Computed values

[r2SCAN molecular dynamics] bare Cu2O(111), recoil ejection of O from the surface, kick along the outward normal to the O atom, which has 4 O-Cu bonds to the surface and lies 1.14 Å below the highest atom, 1.24 nm² cell at 0 K, one trajectory after a recoil of 7.456 eV: mag. moment on the O (atomic spheres, 5.78 fs) = 0.00 μ_B, mag. moment on the O (atomic spheres, 11.86 fs) = 0.00 μ_B, mag. moment on the O (atomic spheres, 17.33 fs) = 0.00 μ_B, mag. moment on the O (atomic spheres, 25.28 fs) = 0.26 μ_B, mag. moment on the O (atomic spheres, 36.19 fs) = 1.17 μ_B, mag. moment on the O (atomic spheres, 48.06 fs) = 1.31 μ_B